Simulation summary

Q: What does SCAN give for Mg3Be3NiO8 in C2/m?
A: The atomic volume is 8.1 Å3/atom.